Computed values

According to DFT (r2SCAN), an O atom (neighbours Ga at 1.90 Å (which has 4 O), In at 2.08 Å (5 O), In at 2.09 Å (4 O); 3.0 Å from the defect) at an O vacancy (charge +1; the missing O was bonded to 1 In and 2 Ga; nearest metals In at 1.7 Å, Ga at 1.8 Å, Ga at 2.3 Å, Ga at 3.2 Å and Ga at 3.6 Å) in a-InGaZnO<sub>4</sub> (low density, 4.75 g/cc) (remark: not checked against measurements; a learned potential made the glass; this form is never the stable one in HSE06) has a ¹⁷O isotropic hyperfine coupling constant of -91.0 MHz, a smallest-magnitude principal value of the ¹⁷O hyperfine tensor of -81.0 MHz, an intermediate-magnitude principal value of the ¹⁷O hyperfine tensor of -81.0 MHz and a ¹⁷O hyperfine principal value (largest in magnitude) of -109 MHz.